Computed values

formula; case; method; Hirshfeld atomic charge of Ir [e]; net Hirshfeld charge of each methyl (CH3) ligand [e]; Ir Hirshfeld spin population; Hirshfeld spin on each CH₃ ligand
gaseous IrMe2; name: dimethyliridium; ωB97X-D3(BJ); 0.16; -0.08; 0.98; 0.01